Simulation summary

Q: What does HSE06 (relaxed in HSE06) give for one F atom replacing one O atom in a-InGaZnO4 (at an O site originally bonded to Ga at 1.88 Å, Zn at 2.06 Å, Ga at 2.15 Å, In at 2.18 Å) (remark: a learned potential made the glass; not checked against measurements; one site in one model; may include the glass's own relaxation)?
A: The E_c − ε(+/-) is -1.02 eV.

Task: estimate the r2SCAN result for amorphous indium gallium oxide (In:Ga = 1:1) with self-trapped holes forming a peroxide defect of charge +2 (on atoms up to a few Å from a valence-band-edge O atom initially bound to Ga at 1.88 Å and to In at 2.06 and 2.08 Å) (remark: a learned potential made the glass; not checked against measurements, and a related check on crystals missed; a single hole may be bound too weakly; one site in one model; the holes would rather be in the valence band).
Answer: E_c − ε(2+/+) 1.66 eV and ε(2+/+) − E_v -0.18 eV

Task: estimate the HSE06 result for amorphous Ga2O3 containing an O_i defect (where at net charge 0 the defect is a peroxide dumbbell, its two O ends bound to Ga at 1.97/1.98 Å and 1.94/1.95 Å respectively) (remark: a learned potential made the glass; not checked against measurements, and a related check on crystals missed; a single hole may be bound too weakly; one site in one model).
Answer: E_c − ε(0/-) 1.28 eV, E_c − ε(-/2-) 1.87 eV, acceptor ionization energy (0/-) 2.30 eV and ε(-/2-) − E_v 1.71 eV